{"compound": "Na2NiVF7", "space_group": "Imma", "system": "Va_Na^{0} (site 1 of 2), 44-atom host supercell", "method": "r2SCAN+rVV10", "remark": "not the ground state", "net spin moment of the cell [μB]": 15, "largest spin moment on one atom [μB]": 1.750}
{"compound": "TaWSe4", "space_group": "Pmma", "system": "two-dimensional structure, 1-layer slab", "method": "MS-B86bl", "work function [eV]": 5.25}
{"compound": "Au2Zn2In", "space_group": "P4/mbm", "system": "(100) face, 7.8 Å thick film", "method": "r2SCAN", "surface energy [J/m2]": 0.71}
{"compound": "Mg12PdIn3", "space_group": "P4/mmm", "system": "Ca_Mg (site 1 of 5), 4.17% Ca-doped", "method": "r2SCAN", "density of states within about 0.4 eV of the Fermi level [states/eV per atom]": 0.406}
{"compound": "RbMgRhCl6", "space_group": "P312", "method": "HSE06", "calculated smallest direct gap [eV]": 3.663}
{"compound": "PdAu3In", "space_group": "Cmcm", "system": "(010) face, 10.7 Å thick film", "method": "PBEsol", "density of states within about 0.2 eV of the Fermi level [states/eV per atom]": 0.412}
{"compound": "RbBS2", "system": "(11-20)-oriented film, ~8 Å thick, outermost Rb replaced by K", "method": "r2SCAN", "calculated band gap [eV]": 3.17}
{"compound": "WPt5Zn4", "space_group": "P4/mmm", "system": "(101) face, 5.5 Å thick film", "method": "PBEsol", "surface energy [J/m2]": 1.83}
{"compound": "Ag2SbTe2Se", "space_group": "Cmc2_1", "method": "r2SCAN", "volume [Å³/atom]": 30.8}
{"compound": "Co2PtNiAl4", "space_group": "R-3m", "system": "neutral Al-on-Pt antisite, 32-atom cell, from the pure elements", "method": "PET-OMat-S (machine-learned potential)", "defect formation energy [eV]": 2.33}
{"compound": "GaAl3As4", "space_group": "R3m", "system": "(0001) biaxial strain ε = -2% (a {111} plane of the underlying cubic structure)", "method": "PBEsol", "lattice constant a [Å]": 3.934, "lattice constant c [Å]": 39.75}
{"compound": "SrPdNiZn", "space_group": "R3m", "system": "Zn_Pd^{0}, 32-atom host supercell", "method": "r2SCAN", "mean outward shift of the defect site's first shell of neighbours [Å]": -0.032, "largest shift of a host atom [Å]": 0.067}